crystal	system	theory	remark	result
unsupported 6-cation-layer Hf0.5Zr0.5O2 (-111) slab cleaved from the monoclinic P21/c phase	Hf and Zr in alternate planes, bare, doped with 2 In for Hf and 1 O vacancy per 44 Å² cell, dopants in the outermost cation layer	PBEsol on r²SCAN+rVV10 geometries	not checked against measurements	solution energy (taking up bixbyite In2O3 and giving off monoclinic HfO2) 0.103 eV per In; change on doping in the vacuum-level step (face near the dopants minus far face) -0.51 eV
freestanding (101)-oriented tetragonal HfO2 (P42/nmc) thin film with a thickness of 6 cation layers	indexed on a 3.6 × 3.6 × 5.2 Å cell, bare, doped with 2 In for Hf and 1 O vacancy per 45 Å² cell, dopants in the middle layers	LDA on r²SCAN+rVV10 geometries	not checked against measurements; the doped film is only metastable; includes a rearrangement of a face	solution energy (taking up bixbyite In2O3 and giving off monoclinic HfO2) 0.633 eV per In; magnitude of the change on doping in the vacuum-level step 0.23 eV